Simulation summary

Q: What does CCSD(T)//ωB97X-D3(BJ) give for electron-attachment-induced dissociation of gaseous YCl into Cl⁻ and a neutral yttrium atom (remark: not checked against measurements; an atom's spin-orbit lowering may be too small)?
A: The thermochemical threshold at 0 K is 1.77 eV.